tetragonal SrSi3 [I4/mmm]; r2SCAN; formation energy -0.2 eV atom⁻¹